According to PBEsol, the band of the antisymmetric C-H stretch of CH3 bonded to Si (6 modes per cell) at the reacting site after the step O-H* + SiMe3(NMe2) → O-SiMe3* + HNMe2 on α-quartz SiO2(10-10) with 7.6 vicinal silanols per nm² (1.3 nm² cell) (remark: such values missed their lab check in r2SCAN+rVV10; the product may have lower forms) has an intensity-weighted band center in the harmonic approximation of 3040 cm⁻¹.